{"formula": "β-germanium nitride", "sg": "P63/m, no. 176", "case": "Si on the Ge site (SiGe), substitution level 1/12", "xc": "vdW-DF-cx", "remark": "doubtful: it includes the strain energy of another functional's geometry", "substitution energy E_sub [eV]": -2.6}